Computed values

r2SCAN+rVV10 predicts that the reaction Si-O + HF → Si-F + H-O of one molecule with one Si-O bond in amorphous Y2Si2O7 network (at one 1.57 Å bond picked for a low transition state, with the attacked Si bonded to 4 O, and the leaving O to 1 Si and 2 Y at angles of 125° and 140° to the bond, with the molecule beside it, before it reacts) (remark: a learned potential made the glass; other bonds change too) has a Si–O distance (attacked atom to leaving atom) of 1.56 Å, a d(Si–F) between the attacked atom and the F from the molecule of 3.16 Å, an internuclear distance r from the transferred H to the F of the attacking molecule of 1.00 Å and a distance d(O–H) between the leaving and transferred atoms of 2.36 Å.

r2SCAN+rVV10 gives the reaction Si-O + H2 → Si-H + H-O of one molecule with one Si-O bond in SiO2 (amorphous, densified) (product of attack on Si with 4 O ligands, at one bond of length 1.65 Å selected for a low TS, leaving O attached to 2 Si at 123° relative to the bond) (remark: the glass is a bond-switching model) a Si–O distance (attacked atom to leaving atom) of 2.61 Å, an internuclear distance r between the target silicon and the molecule's hydrogen atom that attacks it of 1.46 Å, an internuclear distance r between the attacking and transferred H atoms of the molecule of 2.50 Å and a distance d(O–H) between the leaving and transferred atoms of 0.97 Å.

r2SCAN+rVV10 predicts that the reaction Si-O + H2S → Si-SH + H-O of one molecule with one Si-O bond in amorphous silicon oxycarbide with 9% C and no H (modelled as Si42C10O64) (at one 1.66 Å bond picked as typical, with the attacked Si bonded to 3 O and 1 C, and the leaving O to 2 Si at an angle of 129° to the bond, in the product) (remark: the glass is a bond-switching model; other bonds change too) has a Si–O distance (attacked atom to leaving atom) of 4.33 Å, a d(Si–S) between the attacked atom and the S from the molecule of 2.12 Å, an internuclear distance r from the transferred H to the S of the attacking molecule of 3.47 Å and a distance d(O–H) between the leaving and transferred atoms of 0.97 Å.

r2SCAN+rVV10 gives the reaction Si-O + HF → Si-F + H-O of one molecule with one Si-O bond in amorphous La2Si2O7 network (product, representative 1.6 Å bond, attacked Si with 4 O neighbours, leaving O with 1 Si + 2 La neighbours at 124° and 134° to the bond) (remark: a learned potential made the glass; other bonds change too; the molecule splits at another bond first) a Si–O distance (attacked atom to leaving atom) of 3.29 Å, a d(Si–F) between the attacked atom and the F from the molecule of 1.61 Å, an internuclear distance r from the transferred H to the F of the attacking molecule of 2.13 Å and a distance d(O–H) between the leaving and transferred atoms of 0.97 Å.